We ran HSE06 on monoclinic Np1 O6 Sr2 Y1 (P21/c) and found that its calculated band gap is 3.1 eV. We ran r2SCAN+rVV10 on trigonal Ag1 Sb2 (P-3m1) and found that its colour CIELAB (L*) is 90, its colour CIELAB (a*) is -1, its colour CIELAB (b*) is -2 and its colour CIELAB (C*) is 2. When monoclinic Ga1 O12 P4 Tl1 (C2/m) is calculated with r2SCAN, the formation energy is -2.2 eV per atom. We ran r2SCAN+rVV10 on monoclinic Bi3 Mn1 Se6 (P21/m) and found that its band centre from the Fermi level (filled shells, Se 4p) is -2.76 eV. When rhombohedral strontium hexafluorogermanate (R-3m) is calculated with r2SCAN shifted to the HSE06 gap, the refractive index at long wavelengths is 1.47, the electronic permittivity is 2.16, the refractive index at 589 nm is 1.48, the birefringence at long wavelengths is 0.021, the birefringence at 589 nm is 0.021 and the Abbe number is 110. When monoclinic Na3 Sb1 Sm2 Te6 (C2/m) is calculated with r2SCAN+rVV10, the formation energy is -1.2 eV per atom. We ran r2SCAN on monoclinic Al1 S5 Y6 (C2/m) and found that its formation energy is -1.9 eV per atom. We ran r2SCAN on Sc3Ni4Sn4 (Immm) and found that its nearest neighbours (Ni–Sn) is 2.47 Å and its nearest neighbours (Sc–Ni) is 2.89 Å. We ran r2SCAN on orthorhombic Ba3 Ca1 Zn3 (Cmcm) and found that its absorption of a small sphere in water (400 to 700 nm) is 42 μm²/μm³ and its absorption of a small sphere in water (700 to 1350 nm) is 6.3 μm²/μm³. When rhombohedral Cl6 Pu1 Tl1 (R-3) is calculated with r2SCAN+U, the formation energy is -1.5 eV per atom. We ran r2SCAN+U on monoclinic Al1 Cr1 F6 Ga1 (C2) and found that its calculated band gap is 2.3 eV. When orthorhombic Pr2SiO4Te is calculated with r2SCAN, the formation energy is -3.2 eV per atom. When orthorhombic As3 O1 Sr6 (Cmc21) is calculated with HSE06, the calculated band gap is 0.0 eV. We ran r2SCAN on tetragonal Cd1 Dy2 Pd2 (P4/mbm) and found that its permittivity at 633 nm (ε1) is -4.7 and its permittivity at 633 nm (ε2) is 12. We ran r2SCAN on cubic Ga6 Hf4 Ir7 (Im-3m) and found that its electrons per atom (filled shells, Hf 5d) is 2.8, its band centre from the Fermi level (filled shells, Hf 5d) is -3.18 eV, its electrons per atom (filled shells, Ir 5d) is 7.9, its band centre from the Fermi level (filled shells, Ir 5d) is -3.09 eV, its electrons per atom (filled shells, Ga 4s) is 1.1 and its band centre from the Fermi level (filled shells, Ga 4s) is -7.32 eV. When monoclinic Sc1 Se4 U1 (P2/m) is calculated with r2SCAN+rVV10, the net magnetic moment is 0.0 μB per atom.